First-principles data

| Formula | Space group | Theory | Remark | Result |
|---|---|---|---|---|
| CoCu₃La₂ | Pmm2 | r2SCAN meta-GGA | - | average spin moment per Co atom including induced moments 0.94 Bohr magnetons |
| MnC₆O₂N₆H₈ | C2/m | r2SCAN+rVV10 | - | average spin moment per Mn atom including induced moments 5 Bohr magnetons |
| Li3Cr3TiO8 | R-3m | r2SCAN meta-GGA | - | average spin moment per Cr atom including induced moments 2.93 Bohr magnetons |
| Pb2MnTeO6 | Fm-3m | r2SCAN meta-GGA | - | average spin moment per Mn atom including induced moments 4.93 Bohr magnetons |
| MgCoP₂O₇ (magnesium cobalt pyrophosphate) | P-1 | r2SCAN+U | - | average spin moment per Co atom including induced moments 3 Bohr magnetons |
| Cr₂MgMn₄O₁₂ | C2 | r2SCAN+U+rVV10 | - | average spin moment per Cr atom including induced moments 3 Bohr magnetons |
| YRuF6 | C2/m | r2SCAN meta-GGA | - | average spin moment per Ru atom including induced moments 1 Bohr magnetons |
| C₆H₈MnO₄S₂ | P2₁2₁2 | r2SCAN+rVV10 | - | average spin moment per Mn atom including induced moments 5 Bohr magnetons |
| CoCrS₃ | P2₁/m | r2SCAN meta-GGA | - | average spin moment per Cr atom including induced moments 3 Bohr magnetons |
| F₁₂Fe₂Li₃Na₃ fluoride garnet | - | r2SCAN+U | - | average spin moment per Fe atom including induced moments 5 Bohr magnetons |
| SnV₃ | Pm-3n | r2SCAN meta-GGA | With all its spins parallel, the crystal lies 55 meV per spin above this order in r2SCAN, which is far less than in the model. So its spins don't follow the model, and none of these values can be relied on | average spin moment per V atom including induced moments 1.68 Bohr magnetons |
| NbPt₂V | Cmmm | r2SCAN meta-GGA | With all its spins parallel, the crystal lies 70 meV per spin above this order in r2SCAN, which is far less than in the model. So its spins don't follow the model, and none of these values can be relied on | average spin moment per V atom including induced moments 1.37 Bohr magnetons |
| Ba₂InO₆Tc | Fm-3m | r2SCAN meta-GGA | - | average spin moment per Tc atom including induced moments 1.99 Bohr magnetons |
| MnSe₃Th | Cmcm | r2SCAN meta-GGA | - | average spin moment per Mn atom including induced moments 4.94 Bohr magnetons |
| Co₂Cs₂PtSe₄ | Fmmm | r2SCAN meta-GGA | - | average spin moment per Co atom including induced moments 1.14 Bohr magnetons |
| Ag₂F₈FeRb | P-1 | r2SCAN+U | - | average spin moment per Ag atom including induced moments 1 Bohr magnetons; average spin moment per Fe atom including induced moments 5 Bohr magnetons |
| CsMo₂O₈V | P-3m1 | r2SCAN+U | - | average spin moment per V atom including induced moments 2 Bohr magnetons |
| Ba2InReO6 | Fm-3m | r2SCAN meta-GGA | - | average spin moment per Re atom including induced moments 1.98 Bohr magnetons |
| Y2Zr2GaSb | I4mm | r2SCAN meta-GGA | - | average spin moment per Zr atom including induced moments 0.89 Bohr magnetons |
| Ba₄Ir₂O₉ | P-3m1 | r2SCAN meta-GGA | - | average spin moment per Ir atom including induced moments 1.99 Bohr magnetons |
| MgO₆Os₂ | P4₂/mnm | r2SCAN meta-GGA | With all its spins parallel, the crystal lies 145 meV per spin above this order in r2SCAN, which is far less than in the model. So its spins don't follow the model, and none of these values can be relied on | average spin moment per Os atom including induced moments 2 Bohr magnetons |
| Br₈H₂OsRb | P-1 | r2SCAN+rVV10 | - | average spin moment per Os atom including induced moments 3 Bohr magnetons |
| KMoO₇P₂ | P2₁/c | r2SCAN+U | - | average spin moment per Mo atom including induced moments 3 Bohr magnetons |
| Mn₂SnTi₂ | Cmmm | r2SCAN meta-GGA | - | average spin moment per Mn atom including induced moments 2.04 Bohr magnetons |
| Cr₃F₁₂Fr₂Li | R-3m | r2SCAN+U | - | average spin moment per Cr atom including induced moments 3 Bohr magnetons |
| K₃LiO₄Rh | C2/c | r2SCAN meta-GGA | - | average spin moment per Rh atom including induced moments 3 Bohr magnetons |
| CrTa₂Ti | P4/mmm | r2SCAN meta-GGA | - | average spin moment per Cr atom including induced moments 0.59 Bohr magnetons |
| O₆RhSr₂Te | C2/m | r2SCAN meta-GGA | - | average spin moment per Rh atom including induced moments 1 Bohr magnetons |
| CoNi₂Sc₄Zn | R-3m | r2SCAN meta-GGA | - | average spin moment per Co atom including induced moments 0.97 Bohr magnetons |
| Ba₂IrO₄ | I4₁/acd | r2SCAN meta-GGA | - | average spin moment per Ir atom including induced moments 0.93 Bohr magnetons |
| Cs3Gd2Cl9 | R-3c | r2SCAN+rVV10 | - | average spin moment per Gd atom including induced moments 7 Bohr magnetons |
| AsCaCo₂Ge | I4mm | r2SCAN meta-GGA | With all its spins parallel, the crystal lies 10 meV per spin above this order in r2SCAN, which is far less than in the model. So its spins don't follow the model, and none of these values can be relied on | average spin moment per Co atom including induced moments 0.74 Bohr magnetons |